DFT-r2SCAN gives Sc2ZnSn (Fm-3m) (remark: the magnetic order is undecided) a net spin moment of 0.00 Bohr magnetons per atom.
DFT-HSE06 gives trigonal F6Li2U (P31m, trigonal) a net spin moment of 0.00 Bohr magnetons per atom.
r²SCAN+rVV10 gives BaCrTe2 (Cmcm) a net spin moment of 0.00 Bohr magnetons per atom.
rev-vdW-DF2 predicts that tetragonal magnesium acetylide (P4_2/mnm, tetragonal) has a net spin moment of 0.00 Bohr magnetons per atom.
DFT-r2SCAN gives tetragonal Co4Ge2ScSi2Y (P4/mmm, tetragonal) a net spin moment of 0.00 Bohr magnetons per atom.
DFT-PBE gives LuMnFe2Be2 (Cmmm) a net spin moment of 0.76 Bohr magnetons per atom.
DFT-HSE06 gives trigonal O6SbSiY (P312, trigonal) a net spin moment of 0.00 Bohr magnetons per atom.
DFT-PBE predicts that anti-PbO-type cobalt(II) selenide has a net spin moment of 0.04 Bohr magnetons per atom.
DFT-r2SCAN predicts that LiNi2Ga3 (Immm) has a net spin moment of 0.00 Bohr magnetons per atom.
DFT-r2SCAN gives tetragonal BaO8Tl4V2 (I422, tetragonal) a net spin moment of 0.00 Bohr magnetons per atom.
r²SCAN+U gives rhombohedral Ca2CoNbO6 (R-3, rhombohedral) a net spin moment of 0.00 Bohr magnetons per atom.
r²SCANh gives Li4SrBi2 (P63/mmc) a net spin moment of 0.00 Bohr magnetons per atom.